DFT results

[r²SCAN+rVV10] a CuInP2S6-type monolayer of CuInP2Se6, at +4% biaxial strain, uniform polarization reversal at fixed lattice (remark: not checked against measurements): ferroelectric reversal barrier = 136.49 meV per 10-atom cell